First-principles data

Q: What does DFT-r2SCAN give for MnNi₁₄Al (No. 123)?
A: The closest Ni–Ni contact distance is 2.45 Å, the distance between the nearest manganese and nickel atoms is 2.48 Å and the distance between the nearest nickel and aluminum atoms is 2.48 Å.

Task: estimate the r2SCAN+rVV10 result for Hg₂SnI₂ (No. 65).
Answer: spectral position of the reflectivity minimum 420 nm and reflectance R(λ_dip) 36 %

Q: What does DFT-r2SCAN give for Y₄ZrN₅ (No. 87)?
A: The mean net atomic charge of Y from Bader analysis is 1.91 e, the mean net atomic charge of Zr from Bader analysis is 2.19 e and the mean net atomic charge of N from Bader analysis is -1.96 e.

Q: What does r2SCAN+U give for O3-type KCrO₂?
A: The calculated a_V (lowest direct gap) is 2.59 eV, the relative change in magnetic moment per unit volumetric strain, (dM/M)/(dV/V) is 0.20 and the bulk modulus (K) is 129 GPa.

Task: estimate the DFT-r2SCAN result for La2Pt3Zn2 (Cmcm).
Answer: real part of the dielectric function at 633 nm -3.1 and absorptive part ε_2 of the complex permittivity for 633 nm light 18

Q: What does r2SCAN+U shifted to the HSE06 gap give for K₃UI₂Br₆ (No. 12)?
A: The refractive index n at 23° from [100] (λ = 589 nm) is 0.82, the refractive index along the b axis at 589 nm is 1.51 and the refractive index (589 nm, 23° from c) is 1.53.

Q: What does DFT-r2SCAN give for Mg₁₆AgZn₁₂ (No. 8)?
A: The free-carrier plasma frequency is 4.35 eV, the root-mean-square Fermi velocity is 6.39 ×10⁵ m/s, the bulk resistivity × electron mean free path is 18.0 ×10⁻¹⁶ Ω m², the min. plasma freq. is 4.01 eV, the largest intraband plasma frequency is 4.52 eV and the resistivity × MFP along the best axis is 16.9 ×10⁻¹⁶ Ω m².

Task: estimate the DFT-r2SCAN result for VPt₇ (No. 139).
Answer: PDOS(E_F) of vanadium 3d orbitals per eV per atom of V 1.68 and PDOS(E_F) of platinum 5d orbitals per eV per atom of Pt 1.03